DFT results

Within r2SCAN+rVV10 with HSE06 band edges, TaTe2 (20-1)/SnO2 (100) (remark: this method failed a lab check: a barrier's change between two metals on one substrate) is found to have an electron barrier of -0.234 eV and a hole barrier of 3.09 eV.